Compound & Symmetry & lab value & Method & Incompressibility [GPa] \\
\hline
La6In3PSe2 & C2/m, #12 & - & r²SCAN & 55 \\
Pd6Pt & C2/m, #12 & - & MACE-MPA-0 (machine-learned potential) & 159 \\
CdZn4O5 & I4/mmm, #139 & - & SevenNet-0 (machine-learned potential) & 167 \\
Ca3YPt4 & I4/mmm, #139 & - & PET-OMAD-S (machine-learned potential) & 84 \\
CoSi2 & C2/m & CoSi2 (Fm-3m): bulk modulus = 158 GPa (298 K, 660 Å film on Si(100), from fitted C11 and C12, Brillouin scattering) & GGA-PBEsol & 176 \\
Li2RaPbSe4 & I-42m, #121 & - & GGA-PBEsol & 33 \\
Ca2MgO3 & Immm, #71 & - & HSE06 & 125 \\
Ca2MgAg4Ga3 & P-4m2 & - & GGA-PBEsol & 59 \\